Calculated properties

According to r2SCAN+rVV10, a Ga-on-Sn substitution (Ga_{Sn}) in Heusler Co₂MnSn (1/8 substitution) has a DOS near E_F (about ±0.4 eV) of 0.583 states/eV per atom, a spin polarisation in the vicinity of the Fermi level of 0.12 %, a total spin moment m_s of the cell of 40.93 Bohr magnetons and a max. atomic spin moment m_s of 3.478 Bohr magnetons.
According to LDA, a neutral Pd-on-Au antisite in Pd6AuZn [P4/mmm] (32-atom cell) has a DOS near E_F (about ±0.4 eV) of 1.025 states/eV per atom.
At the HSE level, a Ge-on-Al substitution (Ge_{Al}) in AlCo₂Si₂ [P3̄m1] (1/9 substitution) shows a DOS near E_F (about ±0.4 eV) of 0.223 states/eV per atom.
At the r²SCAN level, a neutral vacancy on the Ti sublattice (V_{Ti}) (site 1 of 3) in Co₆CuTi₅ [C2/m] (24 atoms/cell) shows a DOS near E_F (about ±0.4 eV) of 0.622 states/eV per atom.